Crystal & Space group & Theory & Result \\
\hline
tetragonal Au2 Cu1 & No. 139 & r2SCAN & Cu 3d electron count per atom (filled states) 9.8; occupied Cu 3d band center relative to the Fermi level -2.48 eV; Au 5d electron count per atom (filled states) 9.8; occupied Au 5d band center relative to the Fermi level -4.60 eV \\
trigonal Ag2 Br9 Ni1 Rb3 & No. 164 & r²SCAN+U+rVV10 & ⟨q$_{Bader}$⟩(Rb) 0.87 e; ⟨q$_{Bader}$⟩(Ag) 0.66 e; ⟨q$_{Bader}$⟩(Ni) 0.99 e; ⟨q$_{Bader}$⟩(Br) -0.55 e \\